Simulation summary

[r2SCAN+rVV10] zinc- and tin-codoped wurtzite AlN, with 12.5% and 12.5% of cation sites occupied, respectively, cell and ions relaxed to zero stress, single Al36Zn6Sn6N48 SQS cell: mean Born effective charge of N (perpendicular to c) = -2.56 e, mean Born effective charge of N (along c) = -2.71 e
[r2SCAN+rVV10] wurtzite Al0.75Sc0.25N alloyed with Gd at 8.33% of the cation sites, cell and ions relaxed to zero stress, single Al32Sc12Gd4N48 SQS cell: mean Born effective charge of N (perpendicular to c) = -2.78 e, mean Born effective charge of N (along c) = -2.93 e
[r2SCAN+rVV10] wurtzite Al0.67Sc0.33N alloyed with La at 16.7% of the cation sites, (0001) film, -2% biaxial strain, one Al24Sc16La8N48 SQS: mean Born effective charge of N (perpendicular to c) = -3.03 e, mean Born effective charge of N (along c) = -3.13 e
[r2SCAN+rVV10] wurtzite GaN with Mg on 33.3% of the cation sites and Nb on 16.7% of the cation sites, stress-free, one quasi-random Ga24Mg16Nb8N48 cell: mean Born effective charge of N (perpendicular to c) = -2.68 e, mean Born effective charge of N (along c) = -2.85 e
[r2SCAN+rVV10] magnesium- and silicon-codoped wurtzite AlN, with 4.17% and 4.17% of cation sites occupied, respectively, cell and ions relaxed to zero stress, single Al44Mg2Si2N48 SQS cell: mean Born effective charge of N (perpendicular to c) = -2.53 e, mean Born effective charge of N (along c) = -2.68 e
[r2SCAN+rVV10] beryllium- and titanium-codoped wurtzite AlN, with 25% and 25% of cation sites occupied, respectively, cell and ions relaxed to zero stress, single Al24Be12Ti12N48 SQS cell: mean Born effective charge of N (perpendicular to c) = -2.72 e, mean Born effective charge of N (along c) = -2.96 e
[r2SCAN+rVV10] calcium- and hafnium-codoped wurtzite AlN, with 8.33% and 8.33% of cation sites occupied, respectively, (0001) film, 0% biaxial strain, one Al40Ca4Hf4N48 SQS: mean Born effective charge of N (perpendicular to c) = -2.62 e, mean Born effective charge of N (along c) = -2.80 e
[r2SCAN+rVV10] wurtzite GaN with Ca on 25% of the cation sites and Hf on 25% of the cation sites, stress-free, one quasi-random Ga24Ca12Hf12N48 cell: mean Born effective charge of N (perpendicular to c) = -2.80 e, mean Born effective charge of N (along c) = -2.94 e
[r2SCAN+rVV10] zinc- and silicon-codoped wurtzite AlN, with 8.33% and 8.33% of cation sites occupied, respectively, (0001) film, -2% biaxial strain, one Al40Zn4Si4N48 SQS: mean Born effective charge of N (perpendicular to c) = -2.52 e, mean Born effective charge of N (along c) = -2.67 e
[r2SCAN+rVV10] calcium- and germanium-codoped wurtzite GaN, with 8.33% and 8.33% of cation sites occupied, respectively, cell and ions relaxed to zero stress, single Ga40Ca4Ge4N48 SQS cell: mean Born effective charge of N (perpendicular to c) = -2.65 e, mean Born effective charge of N (along c) = -2.77 e
[r2SCAN+rVV10] wurtzite GaN with Be on 25% of the cation sites and Hf on 25% of the cation sites, stress-free, one quasi-random Ga24Be12Hf12N48 cell: mean Born effective charge of N (perpendicular to c) = -2.75 e, mean Born effective charge of N (along c) = -3.00 e
[r2SCAN+rVV10] beryllium- and tin-codoped wurtzite GaN, with 12.5% and 12.5% of cation sites occupied, respectively, cell and ions relaxed to zero stress, single Ga36Be6Sn6N48 SQS cell: mean Born effective charge of N (perpendicular to c) = -2.62 e, mean Born effective charge of N (along c) = -2.77 e
[r2SCAN+rVV10] magnesium- and hafnium-codoped wurtzite AlN, with 8.33% and 8.33% of cation sites occupied, respectively, (0001) film, -3% biaxial strain, one Al40Mg4Hf4N48 SQS: mean Born effective charge of N (perpendicular to c) = -2.58 e, mean Born effective charge of N (along c) = -2.73 e
[r2SCAN+rVV10] magnesium- and tungsten-codoped wurtzite GaN, with 25% and 8.33% of cation sites occupied, respectively, cell and ions relaxed to zero stress, single Ga32Mg12W4N48 SQS cell: mean Born effective charge of N (perpendicular to c) = -2.56 e, mean Born effective charge of N (along c) = -2.73 e
[r2SCAN+rVV10] beryllium- and titanium-codoped wurtzite AlN, with 8.33% and 8.33% of cation sites occupied, respectively, cell and ions relaxed to zero stress, single Al40Be4Ti4N48 SQS cell: mean Born effective charge of N (perpendicular to c) = -2.58 e, mean Born effective charge of N (along c) = -2.79 e
[r2SCAN+rVV10] magnesium- and hafnium-codoped wurtzite AlN, with 25% and 25% of cation sites occupied, respectively, cell and ions relaxed to zero stress, single Al24Mg12Hf12N48 SQS cell: mean Born effective charge of N (perpendicular to c) = -2.68 e, mean Born effective charge of N (along c) = -2.93 e